Simulation summary

orthorhombic Y2Sc2BiTe3 in Cmmm
functional: LAK
remark: doubtful: it includes the strain energy of another functional's geometry
alloy formation enthalpy from the Cmmm parent compounds Sc4BiTe3 and Y4BiTe3: 20.51 meV/atom